DFT results

When the (010) 180° domain wall in orthorhombic Pca21 ZrO2 (with the tetragonal pattern kept and the polar layers in register, strained across the polar axis by -3% along a and 0% along b) is calculated with PBEsol (remark: not checked against measurements; the wall didn't survive in r2SCAN+rVV10; the cell's two walls differ), the domain wall energy per unit area is 217.7 mJ/m².

We ran LAK on r2SCAN geometries on an O atom (bonded to 1 Ga and 3 Zn; 2.84 Å from the defect) at an O vacancy holding one H (charge -1; as H on metal; the missing O was bonded to 2 In and 2 Zn; nearest metals Zn at 1.7 Å, Zn at 1.9 Å, In at 2.7 Å, In at 2.7 Å and Ga at 3.2 Å) in amorphous InGaZnO4 (cooled at 270 K/ps) (remark: such values missed their lab check; a learned potential made the glass; metals trap two of the electrons, and in HSE06 such forms are almost never as stable as charge +1; includes a lasting rearrangement of the glass; the sign means little, as η is near 1) and found that its C_Q (e²qQ/h) of ¹⁷O is 2.92 MHz.

When CH2CHO(a) → CHCHO(a) + H(a) on the Cu(111) facet is calculated with optB88-vdW//rev-vdW-DF2 (remark: not checked against measurements), the ΔrE for separately adsorbed species is 0.45 eV.

When H_i in a-In-Zn-O (In:Zn = 1:3) is calculated with HISS (remark: a learned potential made the glass; leaves out levels buried in the valence band; some of its traps are shallow in r2SCAN, and may ionise in a larger cell), the σ_sites of the occupied KS H level, charge -1 is 0.27 eV.

We ran PBEsol on tetragonal (P42/nmc) ZrO2 with Er on 6.25% of the cation sites and compensating vacancies on 1.56% of the O sites (clamped to the polar phase's (001) plane at +2% biaxial strain, in its own lowest orientation, one quasi-random Zr30Er2O63 cell) (remark: not checked against measurements; the tetragonal cell is distorted, and is tetragonal only on average) and found that its shortest cell edge in the pseudocubic setting is 5.092 Å, its intermediate pseudocubic lattice constant is 5.166 Å and its longest pseudocubic lattice constant is 5.370 Å.

When gaseous ZrCl(OH)3 (name: chlorotrihydroxozirconium) is calculated with B2GP-PLYP-D3(BJ)//ωB97X-D3(BJ) (remark: not checked against measurements; the ion is at best metastable), the vertical photodetachment energy of the anion is 1.44 eV.

We ran HSE06 on wurtzite AlN with Er on 33.3% of the cation sites (stress-free, one quasi-random Al32Er16N48 cell) (remark: the same calculation in r2SCAN+rVV10 missed its lab check) and found that its electromechanical coupling factor kt² is 14.2 %.

When the cleavage of Al(C2H5)3* into Al(C2H5)2* and C2H5* on the aluminum-terminated (001) face of theta-CuAl2 already bearing 6.2 adsorbed C2H5 per square nanometer (1.46 nm² cell) is calculated with harmonic transition-state theory on optB88-vdW//rev-vdW-DF2 (remark: the same calculation in rev-vdW-DF2 missed its lab check on clean surfaces' barriers; the surface itself rearranges; the layer rearranges into a higher form than its reference, and a lower one may exist; may be too fast, as any rise to the separated fragments isn't counted), the 200 °C forward rate constant, log10(k/s⁻¹) is -17.8, the 300 °C forward rate constant, log10(k/s⁻¹) is -13.2, the 400 °C forward rate constant, log10(k/s⁻¹) is -10.0 and the log₁₀ of the reaction probability per gas-surface collision at 300 °C, without blocking by the layer is -23.9.

When arsenic incorporated on the oxygen sublattice (As_O) in β-gallia (on the O site with 3 Ga neighbours at a mean 1.91 Å, net spin 0 μB at charge +3 and 1 μB at charge +2, in a metastable form at charge +3) is calculated with HISS + one-dimensional multiphonon theory with HSE06 coupling (remark: it has rearranged away from the named sites; one charge is never the lowest (negative U); the carrier changes its orbital on the way; from an extrapolated curve; near or past the s-wave limit, so it only shows fast capture; such values missed their lab check badly, and real capture can be far faster), the direct non-radiative multiphonon capture cross-section for electrons at 300 K, defect initially in charge state +3 is 2.4e-13 cm².

We ran ωB97M-V//ωB97X-D3(BJ) on the gas-phase dissociative electron attachment e⁻ + GeMe(OH)2 → GeMe(OH) + OH⁻ (remark: not checked against measurements) and found that its minimum energy thermochemically required for the reaction at 0 K is 0.96 eV.

We ran r2SCAN ΔSCF on yttrium incorporated on the silicon sublattice (Y_Si) in β-trisilicon tetranitride (charge -1, atom: Si with 4 N at 1.65 to 1.74 Å, 3.2 Å from the defect) (remark: such values missed their lab check; the frozen core may make Si's shifts 10 to 20% too large) and found that its Si 2p core-level shift relative to the perfect crystal is -0.90 eV, its Si 2p BE shift due to initial-state effects, relative to the perfect lattice is -0.90 eV and its ΔEB(Si 2p) due to final-state effects (vs. the pristine host) is 0.00 eV.

We ran transition-state theory on HSE06-D3(BJ)//r2SCAN+rVV10 on the reaction [C5H13O2Si]* + Ru(PhEt)(Et-chd) → [C5H13O2Si]Ru(PhEt)* + Et-chd (Ru(PhEt)(Et-chd) = (1-ethyl-1,4-cyclohexadiene)(ethylbenzene)ruthenium) at a full inhibitor layer of trimethoxy(propyl)silane (bound by Si(nPr)(OMe)3 + H* → SiC5H13O2* + CH4O; 2.8 per nm²), less one molecule per cell, on amorphous SiO2 with 4.1 OH per 100 Å² of surface (1.45 nm² cell, gas at 10 Pa) (remark: not checked against measurements; from a constrained structure, not a true saddle; one patch of a glass that a learned potential made; the constraint may raise the top; the products lie above the transition state; the slab has a lower form; with estimated vibrations) and found that its log10 k_fwd (k_fwd in s⁻¹, adsorbed reactant) at 250 °C is -17.5.

When single molybdenum atom on free-standing graphene with a C monovacancy under a 2% biaxial tensile strain is calculated with HSE06+rVV10 on r2SCAN+rVV10 geometries (remark: the same calculation in r2SCAN+rVV10 missed its lab check), the depth of the deepest binding site below the free-atom energy (positive if bound) is 7.81 eV, the ETS (through-sheet penetration, free atom = 0) is -4.11 eV, the energy at the most stable site relative to an adatom on the pristine sheet is -7.48 eV and the ΔETS for passing through the sheet (ref. adatom on pristine sheet) is -3.78 eV.

When the Mg + Ni system (two neutral atoms in free space) (lowest electronic state found, head-on collision, by centre-of-mass energy) is calculated with scalar-relativistic Hartree-Fock (remark: not checked against measurements), the distance of closest approach r0 at E = 3 eV is 1.939 Å, the distance of closest approach r0 at E = 10 eV is 1.467 Å, the distance of closest approach r0 at E = 30 eV is 1.140 Å, the distance of closest approach r0 at E = 100 eV is 0.876 Å, the distance of closest approach r0 at E = 300 eV is 0.650 Å and the distance of closest approach r0 at E = 1000 eV is 0.4348 Å.

When tetragonal P42/nmc ZrO2 with Sn substituting 6.25% of the cations (stress-free, one quasi-random Zr30Sn2O64 cell) is calculated with r2SCAN+rVV10 (remark: not checked against measurements), the computed band gap Eg (counting any defect levels) is 4.63 eV.

We ran r2SCAN+rVV10 on polar orthorhombic (Pca21) ZrO2 with Mo on 6.25% of the cation sites and compensating vacancies on 3.12% of the cation sites (stress-free, one quasi-random Zr29Mo2O64 cell, uniform polarization reversal with oxygen crossing the cation planes, through Pbcm) and found that its anion switching displacement relative to the cations (mean) is 0.697 Å and its effective charge per anion over the polarisation reversal path is -2.04 e.